{"compound": "reaction MoCl5(g) + 5 Zn(C2H5)2(g) → Mo(s) + 5 Zn(C2H5)Cl(g) + 5 C2H4(g) + 5/2 H2(g)", "method": "r²SCAN+rVV10//rev-vdW-DF2", "remark": "this method missed its lab check, putting depositions too far uphill", "ZPE-uncorrected reaction energy (electronic energies only) [eV]": 0.43, "reaction free energy at 200 °C with each gas at 1 bar [eV]": -4.48, "reaction free energy at 300 °C with each gas at 1 bar [eV]": -5.35, "reaction free energy at 400 °C with each gas at 1 bar [eV]": -6.22}
{"compound": "reaction Co(tmeda)Cl2(g) + 3 SiH3N(CH3)2(g) → CoSi2(s) + tmeda(g) + 3 CH3NCH2(g) + SiCl2(g) + 6 H2(g)", "system": "tmeda: tetramethylethylenediamine", "method": "rev-vdW-DF2", "remark": "this method missed its lab check, putting depositions too far uphill", "ZPE-uncorrected reaction energy (electronic energies only) [eV]": 3.06, "reaction free energy at 200 °C with each gas at 1 bar [eV]": -1.96, "reaction free energy at 300 °C with each gas at 1 bar [eV]": -2.82, "reaction free energy at 400 °C with each gas at 1 bar [eV]": -3.70}
{"compound": "net ALD reaction Rh(CH2CHCH2)(CO)2 (g) + 1/4 O2 (g) → Rh (s) + 5/6 CH3CHCH2 (g) + 5/2 CO (g)", "method": "RPBE//rev-vdW-DF2", "remark": "this method missed its lab check, putting depositions too far uphill", "ZPE-uncorrected reaction energy (electronic energies only) [eV]": 0.43, "reaction free energy at 200 °C with each gas at 1 bar [eV]": -1.11, "reaction free energy at 300 °C with each gas at 1 bar [eV]": -1.40, "reaction free energy at 400 °C with each gas at 1 bar [eV]": -1.69}
{"compound": "reaction 15 CuAl2(s) + Al(CH3CH(CH2)CH3)3(g) → 4 Al4C3(s) + 15 CuAl(s) + 27/2 H2(g)", "method": "optB88-vdW//rev-vdW-DF2", "remark": "this method missed its lab check, putting depositions too far uphill", "ZPE-uncorrected reaction energy (electronic energies only) [eV]": -2.21, "reaction free energy at 200 °C with each gas at 1 bar [eV]": -11.07, "reaction free energy at 300 °C with each gas at 1 bar [eV]": -12.28, "reaction free energy at 400 °C with each gas at 1 bar [eV]": -13.52}
{"compound": "reaction Ni(tmeda)Cl2(g) + 2 SiH4(g) → NiSi(s) + tmeda(g) + SiCl2(g) + 4 H2(g)", "system": "tmeda: tetramethylethylenediamine", "method": "r²SCAN+rVV10//rev-vdW-DF2", "remark": "this method missed its lab check, putting depositions too far uphill", "ZPE-uncorrected reaction energy (electronic energies only) [eV]": 0.35, "reaction free energy at 200 °C with each gas at 1 bar [eV]": -1.84, "reaction free energy at 300 °C with each gas at 1 bar [eV]": -2.23, "reaction free energy at 400 °C with each gas at 1 bar [eV]": -2.64}
{"compound": "reaction IrCp(CO)2(g) + 1/2 chd(g) → Ir(s) + 1/2 C6H6(g) + CpH(g) + 2 CO(g)", "system": "chd: 1,3-cyclohexadiene", "method": "rev-vdW-DF2", "remark": "this method missed its lab check, putting depositions too far uphill", "ZPE-uncorrected reaction energy (electronic energies only) [eV]": 1.07, "reaction free energy at 200 °C with each gas at 1 bar [eV]": -0.42, "reaction free energy at 300 °C with each gas at 1 bar [eV]": -0.70, "reaction free energy at 400 °C with each gas at 1 bar [eV]": -0.98}
{"compound": "reaction Pt(CH3)2(CO)2(g) + 1/2 Si2H6(g) → PtSi(s) + 2 CO(g) + 3/2 H2(g) + 2 CH3(g)", "method": "RPBE//rev-vdW-DF2", "remark": "this method missed its lab check, putting depositions too far uphill", "ZPE-uncorrected reaction energy (electronic energies only) [eV]": 2.70, "reaction free energy at 200 °C with each gas at 1 bar [eV]": -0.12, "reaction free energy at 300 °C with each gas at 1 bar [eV]": -0.62, "reaction free energy at 400 °C with each gas at 1 bar [eV]": -1.13}
{"compound": "the reaction Cu(P(CH3)3)(acac)(g) + 3/2 [Al(N(CH3)2)3]2(g) + 7/2 H2(g) → CuAl2(s) + Al(N(CH3)2)2(acac)(g) + P(CH3)3(g) + 7 HN(CH3)2(g)", "system": "acac: acetylacetonate", "method": "optB88-vdW//rev-vdW-DF2", "remark": "this method missed its lab check, putting depositions too far uphill", "ZPE-uncorrected reaction energy (electronic energies only) [eV]": 2.66, "reaction free energy at 200 °C with each gas at 1 bar [eV]": 0.07, "reaction free energy at 300 °C with each gas at 1 bar [eV]": -0.56, "reaction free energy at 400 °C with each gas at 1 bar [eV]": -1.16}
{"compound": "reaction [ScBr3]2(g) → 2 ScBr3(s)", "method": "optB88-vdW//rev-vdW-DF2", "remark": "this method missed its lab check, putting depositions too far uphill", "ZPE-uncorrected reaction energy (electronic energies only) [eV]": -3.05, "reaction free energy at 200 °C with each gas at 1 bar [eV]": -1.84, "reaction free energy at 300 °C with each gas at 1 bar [eV]": -1.60, "reaction free energy at 400 °C with each gas at 1 bar [eV]": -1.37}
{"compound": "reaction 2 Ru(dmbd)(CO)3(g) + 3/2 Si2H6(g) → Ru2Si3(s) + 6 C2H2(g) + 6 CO(g) + 17/2 H2(g)", "system": "dmbd: 2,3-dimethylbutadiene", "method": "optB88-vdW//rev-vdW-DF2", "remark": "this method missed its lab check, putting depositions too far uphill", "ZPE-uncorrected reaction energy (electronic energies only) [eV]": 17.33, "reaction free energy at 200 °C with each gas at 1 bar [eV]": 4.38, "reaction free energy at 300 °C with each gas at 1 bar [eV]": 2.07, "reaction free energy at 400 °C with each gas at 1 bar [eV]": -0.24}
{"compound": "decomposition reaction Pt(PF3)4(g) → Pt(s) + 4PF3(g)", "method": "rev-vdW-DF2", "remark": "this method missed its lab check, putting depositions too far uphill", "ZPE-uncorrected reaction energy (electronic energies only) [eV]": 1.66, "reaction free energy at 200 °C with each gas at 1 bar [eV]": -0.88, "reaction free energy at 300 °C with each gas at 1 bar [eV]": -1.35, "reaction free energy at 400 °C with each gas at 1 bar [eV]": -1.81}
{"compound": "reaction NiCp(NO)(g) + AlI3(g) + 9/2 H2(g) → NiAl(s) + CpH(g) + NH3(g) + H2O(g) + 3 HI(g)", "method": "rev-vdW-DF2", "remark": "this method missed its lab check, putting depositions too far uphill", "ZPE-uncorrected reaction energy (electronic energies only) [eV]": -1.79, "reaction free energy at 200 °C with each gas at 1 bar [eV]": -1.31, "reaction free energy at 300 °C with each gas at 1 bar [eV]": -1.30, "reaction free energy at 400 °C with each gas at 1 bar [eV]": -1.28}
{"compound": "reaction Cu(dmap)2(g) → Cu(s) + 3 C(s) + CO2(g) + N2(g) + 6 CH4(g)", "system": "dmap: 1-dimethylamino-2-propoxide", "method": "optB88-vdW//rev-vdW-DF2", "remark": "this method missed its lab check, putting depositions too far uphill", "ZPE-uncorrected reaction energy (electronic energies only) [eV]": -3.98, "reaction free energy at 200 °C with each gas at 1 bar [eV]": -9.49, "reaction free energy at 300 °C with each gas at 1 bar [eV]": -10.50, "reaction free energy at 400 °C with each gas at 1 bar [eV]": -11.51}
{"compound": "net ALD reaction RuCl2(CO)3(g) + 4 Al(CH3)3(g) → RuAl2(s) + 8 CH3(g) + 3 CO(g) + 2 Al(CH3)2Cl(g)", "method": "r²SCAN+rVV10//rev-vdW-DF2", "remark": "this method missed its lab check, putting depositions too far uphill", "ZPE-uncorrected reaction energy (electronic energies only) [eV]": 10.65, "reaction free energy at 200 °C with each gas at 1 bar [eV]": 4.75, "reaction free energy at 300 °C with each gas at 1 bar [eV]": 3.69, "reaction free energy at 400 °C with each gas at 1 bar [eV]": 2.65}
{"compound": "the reaction Ru(Me-amd)2(CO)2(g) + 3 [AlH(CH3)2]2(g) → RuAl6(s) + 2 CH3CHNCH3(g) + CH2NH(g) + HCN(g) + 2 CO(g) + 3 H2(g) + 12 CH3(g)", "system": "Me-amd: N,N'-dimethylacetamidinate", "method": "RPBE//rev-vdW-DF2", "remark": "this method missed its lab check, putting depositions too far uphill", "ZPE-uncorrected reaction energy (electronic energies only) [eV]": 22.89, "reaction free energy at 200 °C with each gas at 1 bar [eV]": 10.00, "reaction free energy at 300 °C with each gas at 1 bar [eV]": 7.66, "reaction free energy at 400 °C with each gas at 1 bar [eV]": 5.34}
{"compound": "the reaction 13/2 Mo(s) + CH3CH(CH3)OH(g) → 3 Mo2C(s) + 1/2 MoO2(s) + 4 H2(g)", "method": "r²SCAN+rVV10//rev-vdW-DF2", "remark": "not checked against measurements", "ZPE-uncorrected reaction energy (electronic energies only) [eV]": -0.98, "reaction free energy at 200 °C with each gas at 1 bar [eV]": -3.34, "reaction free energy at 300 °C with each gas at 1 bar [eV]": -3.64, "reaction free energy at 400 °C with each gas at 1 bar [eV]": -3.96}
{"compound": "reaction Rh(CH2CHCH2)(CO)2(g) + Al(CH3)3(g) + 4/3 H2(g) → RhAl(s) + 11/9 CH3CHCH2(g) + 2 CO(g) + 7/3 CH4(g)", "method": "optB88-vdW//rev-vdW-DF2", "remark": "this method missed its lab check, putting depositions too far uphill", "ZPE-uncorrected reaction energy (electronic energies only) [eV]": -2.73, "reaction free energy at 200 °C with each gas at 1 bar [eV]": -3.74, "reaction free energy at 300 °C with each gas at 1 bar [eV]": -3.98, "reaction free energy at 400 °C with each gas at 1 bar [eV]": -4.21}
{"compound": "reaction 1/2 [Sc(N(CH3)2)3]2(g) + 3 AlH3(N(CH3)3)(g) → Al3Sc(s) + 3 N(CH3)3(g) + 3 HCN(g) + 6 H2(g) + 3 CH4(g)", "method": "r²SCAN+rVV10//rev-vdW-DF2", "remark": "this method missed its lab check, putting depositions too far uphill", "ZPE-uncorrected reaction energy (electronic energies only) [eV]": 4.68, "reaction free energy at 200 °C with each gas at 1 bar [eV]": -3.45, "reaction free energy at 300 °C with each gas at 1 bar [eV]": -4.95, "reaction free energy at 400 °C with each gas at 1 bar [eV]": -6.45}
{"compound": "the reaction Ni(CH2CHCH2)Cp(g) + 2/3 Si3H8(g) → NiSi2(s) + 4 C2H2(g) + 11/3 H2(g)", "method": "optB88-vdW//rev-vdW-DF2", "remark": "this method missed its lab check, putting depositions too far uphill", "ZPE-uncorrected reaction energy (electronic energies only) [eV]": 6.67, "reaction free energy at 200 °C with each gas at 1 bar [eV]": 2.21, "reaction free energy at 300 °C with each gas at 1 bar [eV]": 1.41, "reaction free energy at 400 °C with each gas at 1 bar [eV]": 0.59}
{"compound": "reaction 2 RuSi(s) + SiH3CH3(g) → Ru2Si3(s) + H2(g) + CH4(g)", "method": "optB88-vdW//rev-vdW-DF2", "remark": "not checked against measurements", "ZPE-uncorrected reaction energy (electronic energies only) [eV]": -1.06, "reaction free energy at 200 °C with each gas at 1 bar [eV]": -1.45, "reaction free energy at 300 °C with each gas at 1 bar [eV]": -1.53, "reaction free energy at 400 °C with each gas at 1 bar [eV]": -1.62}
{"compound": "reaction MoCl5(g) + 13/4 SiH4(g) → MoSi2(s) + 5/4 SiCl4(g) + 13/2 H2(g)", "method": "r²SCAN+rVV10//rev-vdW-DF2", "remark": "this method missed its lab check, putting depositions too far uphill", "ZPE-uncorrected reaction energy (electronic energies only) [eV]": -5.22, "reaction free energy at 200 °C with each gas at 1 bar [eV]": -6.87, "reaction free energy at 300 °C with each gas at 1 bar [eV]": -7.18, "reaction free energy at 400 °C with each gas at 1 bar [eV]": -7.50}
{"compound": "the reaction NbCl5(g) + 11/2 Si2Cl6(g) + H2(g) → NbSi2(s) + 9 SiCl4(g) + 2 HCl(g)", "method": "r²SCAN+rVV10//rev-vdW-DF2", "remark": "this method missed its lab check, putting depositions too far uphill", "ZPE-uncorrected reaction energy (electronic energies only) [eV]": -1.16, "reaction free energy at 200 °C with each gas at 1 bar [eV]": -3.07, "reaction free energy at 300 °C with each gas at 1 bar [eV]": -3.42, "reaction free energy at 400 °C with each gas at 1 bar [eV]": -3.76}
{"compound": "the reaction RuF5(g) + 5/6 (CH3)3CNH2(g) → Ru(s) + 5/6 CH3CCH(g) + 5/6 HCN(g) + 5 HF(g)", "method": "optB88-vdW//rev-vdW-DF2", "remark": "this method missed its lab check, putting depositions too far uphill", "ZPE-uncorrected reaction energy (electronic energies only) [eV]": 0.37, "reaction free energy at 200 °C with each gas at 1 bar [eV]": -3.20, "reaction free energy at 300 °C with each gas at 1 bar [eV]": -3.88, "reaction free energy at 400 °C with each gas at 1 bar [eV]": -4.55}
{"compound": "reaction TiBr4(g) + 3/2 SiH3Cl(g) → TiSi(s) + 1/2 SiHCl3(g) + 4 HBr(g)", "method": "rev-vdW-DF2", "remark": "this method missed its lab check, putting depositions too far uphill", "ZPE-uncorrected reaction energy (electronic energies only) [eV]": 3.05, "reaction free energy at 200 °C with each gas at 1 bar [eV]": 1.86, "reaction free energy at 300 °C with each gas at 1 bar [eV]": 1.63, "reaction free energy at 400 °C with each gas at 1 bar [eV]": 1.40}